GaAl₄As₅ (space group Cm) by PBEsol → lowest Γ-point phonon frequency excluding acoustic modes (imaginary reported as negative) 72.60 cm⁻¹
WRh₃ (space group I4/mmm), pressure: 5 GPa by MS2 → computed bandgap 0.00 eV
CaAl2S4 (space group I422) by LDA → volume per atom 20.3 Å^3/atom
InAlN₂ (space group R3̄m), +0.8% isotropic strain within the (112̄0) plane by PBEsol → computed Eg (direct) 2.151 eV [measured: Al0.5In0.5N (alloy, wurtzite, P63mc): optical gap = 2.56 eV (film, sputtered on sapphire, degenerate n-type 10^20-10^21 cm-3, Burstein-Moss shifted)]
Sc₂Ir₃Zn (space group P3̄m1) by r²SCAN → volume per atom 15.5 Å^3/atom
Zr2Pt2GeC (space group R3m) by PBEsol (remark: without LO-TO splitting) → ω_max(Γ) 271 cm⁻¹
CaY₂InC (space group P4/mmm) by PBEsol → volume per atom 23.6 Å^3/atom
Ni₂PdSn (space group P4/mmm) by SCAN (remark: doubtful: the average over energy may be far from the value at the Fermi level itself, and can even change the other way) → electronic DOS in a window of about ±0.4 eV centered on the Fermi energy 0.709 states/eV per atom
Ba₃SrAg₄Se₆ (space group Cm) by PBEsol → volume per atom 26.6 Å^3/atom
ZrW₃Ge₂ (space group I4mm) by PBEsol → lowest Γ-point phonon frequency excluding acoustic modes (imaginary reported as negative) 95.38 cm⁻¹
BaAgAuGa₂ (space group Imm2) by PET-OMat-S (machine-learned potential) → volume per atom 24.1 Å^3/atom
LiNbO₂ (space group P6₃/mmc), +0.8% isotropic strain within the (112̄0) plane by r²SCAN → average lattice thermal conductivity at 300 K 18.52 W/mK, lattice thermal conductivity κ⊥ (normal to c) at 300 K 25.38 W/mK, c-axis component of the lattice thermal conductivity tensor at 300 K 4.796 W/mK, average κL at 300 K (isotopically pure) 18.87 W/mK